{"compound": "Ru2Si", "space_group": "Pnma", "system": "Fe replacing Si (FeSi), substituted fraction x = 1/8", "method": "optB88-vdW", "D(E) averaged from about 0.4 eV below to about 0.4 eV above E_F [states/eV per atom]": 0.801}